According to LDA on r2SCAN+rVV10 geometries, a freestanding (100)-oriented tetragonal Hf0.5Zr0.5O2 (P42/nmc) thin film with a thickness of 8 cation layers (indices based on a 3.6 × 3.6 × 5.2 Å unit cell, layered Hf/Zr ordering, 1 adsorbed NH3 per face, 37 Å² surface cell) (remark: not checked against measurements; it may have no barrier to the lower form; only metastable) has a surface formation energy (mean of both faces, relative to the crystal and free NH3 at 0 K) of 0.96 J m⁻² and a relative energy ΔE taking the bulk m-phase (P21/c) and isolated NH3 at 0 K as zero of 363.5 meV per cation.